* Sc3InGa2N6 (space group Cm), neutral Ga vacancy (site 2 of 2), 24-atom cell, from the pure elements: RPBE (remark: doubtful: it includes the strain energy of another functional's geometry) formation energy E_f 5.36 eV
* MgAgAs-type ErNiSb: PBEsol lattice parameter along the a axis 6.257 Å, crystallographic density D_x 9.428 g/cm³, average nearest-neighbor distance 2.709 Å, average distance d_avg from Er to the 4 nearest atoms 2.709 Å [experiment: a = 6.247 Å (half-Heusler, MgAgAs type)]
* (010)-oriented BC5Li surface (space group Amm2), 7.6 Å film: PBEsol+D3 (remark: doubtful: it includes the strain energy of another functional's geometry) E_surf 3.78 J m⁻²
* (110)-oriented Heusler Co2MnTi surface (space group Fm-3m), 6.2 Å film: r2SCAN (remark: doubtful) net spin moment 1.27 μB per atom
* (10-11)-oriented ilmenite-type LiNbO3 surface (space group R-3), 8.7 Å film: rev-vdW-DF2 E_vac − E_CBM 3.99 eV [experiment: LiNbO3 (R3c): electron affinity 1.5 eV]
* MoSeTe (space group Pnma), sheet, 3 layers: LDA energy of cleavage 0.37 J m⁻²
* Mg3S2Te (space group P31m): PBEsol elastic constant C44 13.99 GPa, maximum zone-centre vibrational frequency of the computational cell 357.3 cm^-1
* Ta6HgSn (space group Pm-3): SevenNet-l3i5 (machine-learned potential) formation enthalpy 0.07 eV/atom
* TiMoS4 (titanium molybdenum sulfide) (space group P-6m2), arsenic-on-sulfur substitution (next to 3 Mo), 1 in 16: r2SCAN+D3(BJ) substitution energy E_sub 1.91 eV
* ordered Hf0.5Ti0.5Si2 (space group F222): MACE-MPA-0 (machine-learned potential) incompressibility 154 GPa
* ordered Ga0.25Al0.75, thin (100)-oriented layer, about 13 Å thick ({211} on the underlying cubic axes), with Si for the outermost Ga: PBEsol WF 4.70 eV
* S3Sb2 (space group R-3m), 2D sheet, 1 layer: PBE+D3(BJ) ionisation energy 5.83 eV
* Ag4Li3Zn intermetallic (space group Im-3m): PBEsol formation enthalpy -0.18 eV/atom
* Mg4SnPbO8 (magnesium tin lead oxide) (space group F-43m): r2SCAN (remark: doubtful: it includes the strain energy of another functional's geometry) formation enthalpy -2.30 eV/atom
* C (space group R-3m), sheet, 2 layers: LDA energy of cleavage 0.20 J m⁻²
* hexagonal B2Hf, under +1.6% of biaxial strain in the (0001) plane: LAK N(E) within ~0.4 eV of E_F 0.085 states/eV per atom
* β-ClNZr, 2D sheet, 1 layer: vdW-DF-cx ionisation energy 6.77 eV
* Si-XII, neutral vacancy (site 1 of 2), under -1% of biaxial strain in the (0001) plane, 32-atom cell, from the pure elements: PBE (remark: doubtful: it includes the strain energy of another functional's geometry) formation energy E_f 2.16 eV
* Hf3TiC4 (space group R-3m), neutral Hf vacancy (site 2 of 2), 32-atom cell, from the pure elements: PET-OMat-S (machine-learned potential) formation energy E_f 9.34 eV
* ordered Sn0.25Ge0.125Si0.625 (space group Pm), neutral interstitial silicon, 32-atom cell, from the pure elements: PET-OMAD-S (machine-learned potential) formation energy E_f 2.44 eV
* (0001)-oriented rh-In2O3 surface, 9.7 Å film: LDA (VWN) (remark: doubtful: it includes the strain energy of another functional's geometry) E_surf 1.33 J m⁻²
* (010)-oriented Al2AsBi2In surface (space group Cm), 8.9 Å film: r2SCAN E_surf 0.44 J m⁻²
* 15R-ZnS (space group R3m), Bi substituting for S (site 4 of 5), 1 in 20: r2SCAN+rVV10 (remark: doubtful: the moment doesn't fit the electron count, so bands are partly filled on this k-mesh) net spin magnetic moment per cell 0.778 Bohr magnetons, largest local magnetic moment (spin contribution) 0.137 Bohr magnetons
* Hf4TiS2Se8 (space group P3m1), neutral Ti-on-Hf antisite (site 1 of 4), 45-atom cell: r2SCAN+D3(BJ)-ATM (remark: doubtful) N(E) within ~0.4 eV of E_F 0.095 states/eV per atom
* BiSb3SeTe5 (space group R3m): PBE+D3(BJ) calculated energy gap between occupied and unoccupied states 0.123 eV
* InGaAlAs3 (space group Imm2), (010) surface, 10.3 Å film: PBE0@PBE ionisation energy 5.69 eV
* HfTaTe8VZr (space group P2/m): PBE+D3(BJ) (remark: doubtful: the cell and its end members may not have kept one structure) E_mix (ref. HfZrTa2Te8 and HfZrV2Te8, both P2/m) -5.149 meV per atom
* CsH2PO4 (space group P21), Sn substituting for P, 25% Sn: r2SCAN lattice parameter along the a axis 4.995 Å, b 6.548 Å, c 8.045 Å, mean dopant-site bond length (CN = 4) 1.948 Å, relative change in mean atomic volume 8.098 %
* TaMoSe4 (space group C2/m), sheet, 1 layer: LDA N(E) within ~0.2 eV of E_F 0.596 states/eV per atom
* (001)-oriented ordered In0.5Ga0.5Bi surface (space group P4_2/nmc), 14.8 Å film: rSCAN WF 4.61 eV
* NiAgCu2 intermetallic (space group P4mm): EAM (force field) (remark: doubtful: it relaxed to a cell whose proportions differ from the given one's by over 8%) elastic constant C44 55.73 GPa, Poisson's ratio (Voigt–Reuss–Hill average) 0.381, polycrystalline longitudinal sound velocity 4.076 km/s, transverse wave speed c_T in a polycrystalline solid 1.786 km/s, Debye temperature Θ_D from the average sound velocity 253.2 K
* PtFe3 intermetallic, thin (111)-oriented layer, about 8 Å thick, with Au for the outermost Pt: PBEsol net spin moment 2.05 μB per atom